{"formula": "gaseous Pt(CO)3(PMe3)", "case": "name: tricarbonyl(trimethylphosphine)platinum", "xc": "r²SCAN-D4//ωB97X-D3(BJ)", "remark": "not checked against measurements", "ionisation energy (vertical) [eV]": 7.69, "adiabatic ionisation energy [eV]": 7.16, "adiabatic electron affinity (optimised anion fragmented but still loosely held together) [eV]": 0.64, "vertical detachment energy of the anion (weakly bound fragments) [eV]": 1.77}
{"formula": "gaseous Mn(SiH3)(CO)5", "case": "name: pentacarbonyl(silyl)manganese", "xc": "B2GP-PLYP-D3(BJ)//ωB97X-D3(BJ)", "remark": "not checked against measurements; the double hybrid and the other functionals disagree", "ionisation energy (vertical) [eV]": 9.88, "adiabatic ionisation energy [eV]": 9.66}
{"formula": "gaseous CrO2(NEtMe)2", "case": "name: bis(ethylmethylamido)dioxochromium", "xc": "r²SCAN-D4//ωB97X-D3(BJ)", "remark": "not checked against measurements; the double hybrid and the other functionals disagree", "ionisation energy (vertical) [eV]": 7.53, "adiabatic ionisation energy [eV]": 7.23, "vertical electron affinity [eV]": 0.61, "EA_adiab [eV]": 1.60, "VDE of the anion [eV]": 1.96}
{"formula": "gaseous YCl2(NEt2)", "case": "name: dichloro(diethylamido)yttrium", "xc": "r²SCAN-D4//ωB97X-D3(BJ)", "remark": "not checked against measurements", "ionisation energy (vertical) [eV]": 7.84, "adiabatic ionisation energy [eV]": 7.37, "vertical electron affinity [eV]": 0.31, "electron affinity (adiabatic, anion rearranged) [eV]": 1.07, "vertical detachment energy of the rearranged anion [eV]": 1.24}
{"formula": "gaseous Se(CF3)2", "case": "name: bis(trifluoromethyl)selenium", "xc": "CCSD(T)//ωB97X-D3(BJ)", "ionisation energy (vertical) [eV]": 10.59}
{"formula": "gaseous Sb(SMe)3", "case": "name: tris(methanethiolato)antimony", "xc": "PBE0-D3(BJ)//ωB97X-D3(BJ)", "remark": "not checked against measurements", "ionisation energy (vertical) [eV]": 8.17, "adiabatic ionisation energy [eV]": 7.78, "EA_adiab [eV]": 0.79, "VDE of the anion [eV]": 1.99}
{"formula": "gaseous SbH(NEtMe)2", "case": "name: bis(ethylmethylamido)hydridoantimony", "xc": "r²SCAN-D4//ωB97X-D3(BJ)", "remark": "not checked against measurements", "ionisation energy (vertical) [eV]": 7.05, "adiabatic ionisation energy [eV]": 6.84}
{"formula": "gaseous CoCp(thf)", "case": "name: (cyclopentadienyl)(tetrahydrofuran)cobalt", "xc": "r²SCAN-D4//ωB97X-D3(BJ)", "remark": "not checked against measurements", "ionisation energy (vertical) [eV]": 5.66, "adiabatic ionisation energy [eV]": 5.55}
{"formula": "gaseous Ti(CH2Ph)Cl3", "case": "name: (benzyl)trichlorotitanium", "xc": "ωB97M-V//ωB97X-D3(BJ)", "remark": "not checked against measurements", "ionisation energy (vertical) [eV]": 8.57, "adiabatic ionisation energy [eV]": 8.20, "vertical electron affinity [eV]": 2.06, "EA_adiab [eV]": 2.60, "VDE of the anion [eV]": 2.96}
{"formula": "gaseous WCl4Br", "case": "name: bromotetrachlorotungsten", "xc": "CCSD(T)//ωB97X-D3(BJ)", "remark": "not checked against measurements", "ionisation energy (vertical) [eV]": 8.58, "adiabatic ionisation energy [eV]": 8.53, "vertical electron affinity [eV]": 3.17, "EA_adiab [eV]": 3.50, "VDE of the anion [eV]": 3.64}
{"formula": "gaseous GaPhCl2", "case": "name: dichloro(phenyl)gallium", "xc": "CCSD(T)//ωB97X-D3(BJ)", "remark": "not checked against measurements", "ionisation energy (vertical) [eV]": 9.76, "adiabatic ionisation energy [eV]": 9.43, "vertical electron affinity [eV]": 0.28, "EA_adiab [eV]": 1.27, "VDE of the anion [eV]": 2.48}
{"formula": "gaseous Co(acac)(C4H6)", "case": "name: (acetylacetonato)(butadiene)cobalt", "xc": "B2GP-PLYP-D3(BJ)//ωB97X-D3(BJ)", "remark": "not checked against measurements", "ionisation energy (vertical) [eV]": 6.92}
{"formula": "gaseous CoCl2(NHMe2)", "case": "name: dichloro(dimethylamine)cobalt", "xc": "CCSD(T)//ωB97X-D3(BJ)", "remark": "not checked against measurements", "ionisation energy (vertical) [eV]": 9.24, "adiabatic ionisation energy [eV]": 8.92, "vertical electron affinity [eV]": 1.24, "adiabatic electron affinity (optimised anion fragmented but still loosely held together) [eV]": 1.37, "vertical detachment energy of the anion (weakly bound fragments) [eV]": 2.92}